[PBE0-D3(BJ)//ωB97X-D3(BJ)] the gas-phase dissociative ionization e⁻ + ZnEt(iBu) → ZnEt + iBu⁺ (rearranged) + 2 e⁻ (remark: not checked against measurements): thermodynamic threshold energy at 0 K = 9.22 eV
[r²SCAN] a-InGaZnO4, Ga atom (neighbours O at 1.79, 1.83 and 1.88 Å; nearest metal Zn at 2.91 Å; 1.81 Å from the defect) at an O vacancy (charge +1; the missing O was bonded to 1 In, 1 Ga and 1 Zn; nearest metals Ga at 1.8 Å, In at 2.1 Å, Zn at 2.7 Å, Zn at 3.0 Å and Ga at 3.4 Å) (remark: not checked against measurements; a learned potential made the glass; this method's Ga and In couplings were 30 to 70% too small in two measured radicals; the isotropic part lacks core polarization; this form is never the stable one in HSE06): ⁶⁹Ga isotropic hyperfine coupling constant = 792 MHz, ⁶⁹Ga hyperfine tensor principal component with the smallest absolute value = 748 MHz, ⁶⁹Ga HFC tensor principal value of intermediate magnitude = 753 MHz, largest-magnitude ⁶⁹Ga A-tensor principal component = 875 MHz